Calculated properties

perovskite-structured PbTiO₃, (001) film at +3% biaxial strain, space group Pmc21, pseudocubic axes a ≤ b; PBEsol on r2SCAN+rVV10 geometries (remark: not checked against measurements; functionals give different space groups); mean Born effective charge of Pb along a: 3.64 e; mean Born effective charge of Pb along b: 3.64 e; mean Born effective charge of Pb along c: 3.73 e; mean Born effective charge of Ti along a: 5.37 e; mean Born effective charge of Ti along b: 5.37 e; mean Born effective charge of Ti along c: 6.16 e